Computed values

Formula; Symmetry; Case; experiment; Method; Remark; Result
MgHgSeTe; R3m; -; -; DFT-PBE; doubtful: the gap is so narrow that the bands may be inverted; electron effective mass m* 0.04 mₑ
Nb3Hf3C4; P3m1; under 7.5 GPa pressure; -; DFT-PBEsol; -; average volume per atom 13 Å³ per atom
Ga4SeS3; P3m1; (0001) plane strained biaxially by +1.5%; -; PBE+D3; -; directionally averaged hole effective mass (harmonic mean) 0.310 mₑ
ZnMgO2; Pmmn; +3.6% [001] uniaxial strain; -; rigid-ion Morse (force field); -; average volume per atom 9 Å³ per atom
HfV2CN2; P3m1; -; -; PET-OMAD-S (machine-learned potential); -; formation energy from the elements -1.1 eV/atom
low cristobalite (SiO2); -; -0.5% [001] uniaxial strain; unstrained SiO2 (phase not stated): band gap 8.8 eV; DFT-PBE; -; calculated band gap E_g 5.5 eV
Pb2LaNaO6; Amm2; -; -; DFT (LDA); doubtful: it includes the strain energy of another functional's geometry; formation energy from the elements -1.8 eV/atom
Cd3Al3InSc2O12; Cm; -; -; LAK; -; electron effective mass m* 0.44 mₑ
ZnCd5S5Se; P3m1; -; -; PET-OMAD-S (machine-learned potential); -; formation energy from the elements -0.6 eV/atom
HfSnNa2O4; Cm; -; -; rev-vdW-DF2; -; formation energy from the elements -2.1 eV/atom
IrScSi3; I4mm; +4.5% [110] uniaxial strain; -; r2SCAN+rVV10; -; calculated band gap E_g 0.0 eV
InGa3N3Sb; Pmm2; -; -; PET-OMat-S (machine-learned potential); -; "Voigt–Reuss–Hill shear modulus 53.01 GPa; Young's modulus E in the Hill approximation 135.0 GPa; ν_VRH 0.274; longitudinal wave velocity of the polycrystalline aggregate 5.186 km/s; transverse elastic wave velocity in the polycrystal 2.895 km/s; θ_D from elastic constants 380.8 K"
Zn2SSe; P3m1; (0001) plane strained biaxially by -0.5%; -; HSE06@PBE; -; calculated minimum vertical band gap 2.408 eV
Al4ZnMgO8; F-43m; +3.6% (001) biaxial strain, out-of-plane dimension fixed; -; DFT-PBE; -; "mean nearest-neighbour (NN) spacing 1.959 Å; shortest O–neighbor distance in the first coordination shell 1.945 Å; longest O–X distance (X = first-shell neighbor) 2.030 Å"
MoW3Se5Te3; P3m1; strained +1.5% in shear between [11-20] and [0001]; -; rev-vdW-DF2; -; electron effective mass m* 0.48 mₑ
cubic perovskite NbBaO3; Pm-3m; -; -; DFT-PBE; -; electronic DOS in a window of about ±0.2 eV centered on the Fermi energy 0.248 states/eV per atom
CoFe; P-6m2; -1% uniaxial strain along [0001]; -; PET-OMAD-S (machine-learned potential); -; "strain energy 1.608 meV atom⁻¹; uniaxial stress (+ tensile, − compressive) -5.194 GPa"
Mg4SSeTe2; P4/mmm; -; -; DFT-PBE; -; directionally averaged hole effective mass (harmonic mean) 0.501 mₑ
WReSe4; P-6m2; -; -; rev-vdW-DF2; -; "electronic DOS in a window of about ±0.2 eV centered on the Fermi energy 0.581 states/eV per atom; spin polarization around the Fermi energy 12.69 %; maximum local spin moment 0.362 μB"
GaBP2; P3m1; -; -; DFT-PBEsol; without LO-TO splitting; highest Γ-point phonon frequency 707 cm^-1
breithauptite (NiSb); P6_3/mmc; (0001) plane strained biaxially by -1%; -; DFT-PBEsol; -; lowest Γ-point phonon frequency excluding acoustic modes (imaginary reported as negative) 141.6 cm^-1
transjordanite (Ni2P); -; uniaxial [0001] strain of -3.6%, laterally clamped; -; DFT (r2SCAN); -; "electronic DOS in a window of about ±0.2 eV centered on the Fermi energy 0.522 states/eV per atom; uniaxial stress (+ tensile, − compressive) -10.22 GPa"
ZrHfO4; P2_1/c; -; -; LAK; doubtful: it includes the strain energy of another functional's geometry; formation energy from the elements -3.9 eV/atom
In6As5N; P31m; (0001) plane strained biaxially by -1.2%; -; DFT (r2SCAN); -; out-of-plane strain normal to (0001) 0.697 %